First-principles data

We ran hybrid DFT (HSE06) on tetragonal Y4Zn4AlPb intermetallic [P4/m] and found that its density of states within about 0.2 eV of the Fermi level is 0.391 states/eV per atom.

When tetragonal FePt6Pd intermetallic [P4/mmm] is calculated with DFT (PBEsol), the density of states within about 0.2 eV of the Fermi level is 1.085 states/eV per atom, the spin polarisation near the Fermi level is -8.05 %, the largest spin moment on one atom is 3.176 μB, the magnetocrystalline anisotropy per volume (positive for an easy axis) is 1.139 MJ/m³ and the orbital moment of the most magnetic element is 0.099 μB.